Computed values

| formula | space group | case | functional | result |
|---|---|---|---|---|
| trigonal InMgCaSiAs | P3m1, no. 156 | - | DD-RSH-CAM with spin-orbit coupling | calculated minimum direct energy gap less the fundamental gap with the dielectric-dependent range-separated hybrid DD-RSH-CAM 0.32 eV |
| trigonal Ge17Se2 | P-3m1, no. 164 | - | r2SCAN+rVV10 | formation energy from the elements -0.03 eV per atom |
| triclinic SnGe5 (tin germanide) | P-1, no. 2 | (1-11) surface plane | r2SCAN+rVV10 | surface energy 1.17 J/m^2 |
| ScZr2CN2 | P-3m1 | dilute Cu solute | r²SCAN | dissolution energy of copper 2.84 eV; dissolution energy of copper at saturation 2.91 eV; misfit volume of Cu 10.6 Å^3; heat of solution at saturation minus that from the element 0.07 eV |
| monoclinic Si4N5 | C2/m, no. 12 | - | r²SCAN | mass density 3.01 g/cm^3; energy relative to competing phases 81 meV atom⁻¹; cohesion energy 5.89 eV per atom |
| cubic intermetallic Fe3Co4Al(211) | Im-3m, no. 229 | - | r²SCAN | surface energy 2.96 J/m^2 |
| trigonal Zr2PTe2 | P-3m1, no. 164 | - | r2SCAN+rVV10 | net magnetization 0.00 μ_B/atom |
| triclinic K15N16O16ClF32 | P1, no. 1 | - | r2SCANh | calculated band gap 3.73 eV |